ordered CdS0.75Te0.125Se0.125 (No. 6)
functional: DFT (r2SCAN)
E_f: -0.74 eV/atom

Ca2CrTaO6 (C2/m)
functional: MACE-MPA-0+D3(BJ) (machine-learned potential)
volume: 11.8 Å³ per atom

ordered RbAuSe0.5S2.5 (No. 5)
functional: OFR2
remark: doubtful
direction-averaged hole mass mh (harmonic mean): 1.395 mₑ

GaNF (No. 12)
functional: rVV10
remark: doubtful
direction-averaged hole mass mh (harmonic mean): 2.324 mₑ

NaCrHfTe4 (No. 8), AFM stacking of FM (110) layers
functional: DFT (r2SCAN)
volume: 31.4 Å³ per atom

ordered In0.5Al0.5Sb0.5As0.5 (No. 156)
functional: DFT (PBEsol)
incompressibility: 54 GPa

BaCrPO6 (P312)
functional: PBEsol+DMFT
largest persistent d-electron local moment in the paramagnet: 1.086 Bohr magnetons
max. d-shell μ_inst: 1.852 Bohr magnetons
mass enhancement m*/m: 3.200

WMn4Al (No. 216)
functional: DFT (r2SCAN)
remark: doubtful
magnetization M: 0.85 μB per atom

Rb2PbCd2Se4 (No. 12), pressure: 6 GPa
functional: DFT (r2SCAN)
median of the optical transition energies: 5.075 eV

Bi2S2Te (No. 139)
functional: DFT (r2SCAN)
E_f: -0.18 eV/atom

Hf2TiRu (No. 123), biaxially strained by -1.5% in the (001) plane
functional: DFT (PBEsol)
near-Fermi-level density of states (DOS, window half-width ≈ 0.2 eV): 1.219 states/eV per atom
mean carrier speed at the Fermi energy: 3.033 10⁵ m/s
mean in-plane stress σ∥ (positive = tensile): -3.368 GPa

ordered Hf0.5Zr0.25Ti0.25Se2 (No. 3), biaxially strained by -1.6% in the (100) plane
functional: r2SCAN+D3(BJ)
calculated band-gap energy: 0.16 eV

Nb3CrN3 (No. 71)
functional: SevenNet-l3i5 (machine-learned potential)
E_f: -0.73 eV/atom

T′-lanthanum copper oxide (No. 139)
functional: optB88-vdW
near-Fermi-level density of states (DOS, window half-width ≈ 0.2 eV): 0.144 states/eV per atom

zinc metagermanate (ZnGeO3) (No. 155)
functional: SevenNet-l3i5 (machine-learned potential)
Voigt–Reuss–Hill shear modulus: 59.71 GPa
Hill Young's modulus EH: 161.3 GPa
elastic constant C11: 280.1 GPa
elastic constant C12: 173.0 GPa
elastic constant C13: 103.2 GPa
elastic constant C33: 305.7 GPa

C12H10N2Te2 (P1), at 1.5 GPa
functional: rVV10
lowest optical-branch frequency at the BZ center (negative for an imaginary mode): 46.66 cm⁻¹